{"compound": "diamond cubic Si", "space_group": "Fd-3m", "system": "Sn on Si's site next to interstitial N, charge -1, Cs symmetry, local vibrational mode: the 3rd highest of 3, mostly of atoms other than the defect's N", "method": "PBEsol at r2SCAN's lattice", "harmonic mode frequency ω (64-site supercell, Brillouin zone sampled at one point) [1/cm]": 540}
{"compound": "alpha-quartz SiO2", "space_group": "P3221", "system": "vacancy of Si next to interstitial H, charge +1, C1 symmetry, local vibrational mode: the 2nd highest of 3 found about its light atoms, mainly a stretch of O-O", "method": "r2SCAN meta-GGA", "remark": "its lab check passed, but had no case like this; further local modes may be missing; may depend on the cell's size and k-points", "harm. freq. [1/cm]": 1632, "harmonic frequency ω with the defect oxygen atom labeled as ¹⁸O instead of ¹⁶O [1/cm]": 1586, "localized-mode frequency in the harmonic approximation with an O at 1.21 Å from the defect's O labeled as ¹⁸O rather than ¹⁶O [1/cm]": 1586}
{"compound": "ordered Hf₀.₅Zr₀.₅O₂", "space_group": "Pc", "system": "H interstitial paired with a vacant O site, polar orthorhombic phase, Hf and Zr in alternate (001) planes, charge +1, at a 3-fold site of O, C1 symmetry, local vibrational mode: the 2nd highest of 3", "method": "PBEsol at r2SCAN's lattice", "remark": "the H fills the vacancy; the structure may be metastable in r2SCAN", "harm. freq. [1/cm]": 939}
{"compound": "hydroxylated α-Al₂O₃(0001) surface with 15.3 bridging OH groups per nm²", "system": "band of the O-H stretch of OH bonded to two Al (the lower in wavenumber of 2 such; one mode per cell) at the reacting site before the step O-H* + SiMe2(NMe2)2 → O-SiMe2(NMe2)* + HNMe2, in-plane cell area of 1.4 nm²", "method": "DFT (PBEsol)", "remark": "such values missed their lab check in r2SCAN+rVV10", "harm. freq. [1/cm]": 3674}
{"compound": "β-Si₃N₄(0001) (NH₂: 6.0 nm⁻², NH: 6.0 nm⁻²)", "system": "band of the symmetric C-H stretch of CH3 bonded to O (3 modes per cell) at the reacting site after the step N-H* + Hf(OMe)4 → N-Hf(OMe)3* + MeOH, in-plane cell area of 1.5 nm²", "method": "r2SCAN+rVV10", "remark": "such values missed their lab check in r2SCAN+rVV10; the product may have lower forms", "intensity-weighted mean harmonic frequency [1/cm]": 2926, "anharmonic wavenumber estimated from a Morse potential [1/cm]": 2791, "harmonic freq. (deuterated, H → D) [1/cm]": 2097}